Tl2Bi2Te3Se [Cm] by DFT (PBEsol) => mean distance from Se to its 6 nearest neighbours 3.090 Å, mean distance from Te to its 6 nearest neighbours 3.233 Å